At the RPA@r2SCAN level, Ti5Si (P-62m, no. 189) (5 GPa) shows a H − H(R32) of 39.25 meV atom⁻¹.